Compound & Symmetry & Functional & V/N [Å³/atom] \\
\hline
B2 CoAl & Pm-3m & PET-OMAD-S (machine-learned potential) & 11 \\